We ran mTASK on Li at the Si position in HP3-silicon disulfide (1 in every 8 substituted) and found that its net spin magnetic moment per cell is 1 μ_B and its largest single-site spin moment (m_max) is 0.351 μ_B. When the (110) surface of WMn2Si (Fm-3m) (8.1 Å film) is calculated with DFT-PBEsol, the density of electronic states g(E) within roughly 0.2 eV on either side of the Fermi level is 0.951 states/eV per atom, the spin polarization ratio near the Fermi energy is -31.67 % and the largest single-site spin moment (m_max) is 1.148 μ_B. When ordered MnSi0.25Ge0.75 (R3, no. 146) is calculated with DFT-PBEsol, the volume per atom is 12 Å3/atom. We ran HSEsol on P at the B position in CrB-type nickel monoboride (1 in every 12 substituted) and found that its density of electronic states g(E) within roughly 0.4 eV on either side of the Fermi level is 0.220 states/eV per atom. We ran GW (G0W0 from r2SCAN) on MgNiO3(0001) surface (R-3, no. 148) (4.5 Å thick film) and found that its calculated electronic band gap is 3.8 eV. When VPd5Au2 (I4/mmm) is calculated with DFT-PBEsol (remark: without LO-TO splitting), the highest optical phonon frequency at Γ is 224 cm-1. When Sn at the Sb position in CsRbCd2Sb2 (P-3m1, no. 164) (1 in every 8 substituted) is calculated with r2SCAN+D3(BJ) (remark: doubtful: it includes the strain energy of another functional's geometry), the ΔE_sub is 1.2 eV. We ran AM05 on ZrVCo4 (F-43m, no. 216) (remark: doubtful) and found that its density of electronic states g(E) within roughly 0.4 eV on either side of the Fermi level is 1.680 states/eV per atom, its spin polarization ratio near the Fermi energy is -34.78 % and its largest single-site spin moment (m_max) is 1.200 μ_B. When the (010) surface of TaFeGe (Pnma) (3.8 Å film) is calculated with TM (remark: doubtful: it includes the strain energy of another functional's geometry), the surface energy is 2.4 J m⁻². We ran vdW-DF3-opt2 on a neutral Zr vacancy defect in Zr2Nb2C3 (R-3m, no. 166) (supercell of 28 atoms) and found that its density of electronic states g(E) within roughly 0.4 eV on either side of the Fermi level is 0.500 states/eV per atom. We ran DFT-PBEsol on ordered HfTe1.5Se2.5 (Pm, no. 6) and found that its speed of sound (longitudinal, polycrystalline) is 3.138 km/s, its transverse sound velocity vt of the polycrystalline aggregate is 2.017 km/s and its Debye temperature ΘD from the average sound velocity is 221.9 K. When FeCo4Pd6Cu (Pmm2, no. 25) is calculated with MACE-MPA-0 (machine-learned potential), the E_form is 0.0 eV atom⁻¹. We ran HISS on the (010) surface of Hf2WIrO8 (Cmm2) (10.2 Å film) and found that its density of electronic states g(E) within roughly 0.2 eV on either side of the Fermi level is 0.157 states/eV per atom. When PoGa2Se4 (I4/m, no. 87) is calculated with DFT-r2SCAN, the a-axis lattice constant is 7.749 Å, the unit cell dimension c is 6.429 Å, the theoretical density is 5.714 g/cm³, the average nearest-neighbour interatomic distance is 2.500 Å and the separation of the closest pair of atoms is 2.434 Å. We ran DFT-PBEsol on C4N2H12Cl (P21/c, no. 14) and found that its bulk modulus is 11 GPa. When Sc4Ga2AlBN8 (P1) is calculated with PET-MAD-S 1.6 (machine-learned potential), the VRH shear modulus G is 90.49 GPa, the VRH Young's modulus is 217.3 GPa, the highest zone-center phonon frequency of the computed cell is 985.7 cm-1, the Poisson's ratio (Hill) is 0.201, the speed of sound (longitudinal, polycrystalline) is 7.324 km/s and the transverse sound velocity vt of the polycrystalline aggregate is 4.482 km/s.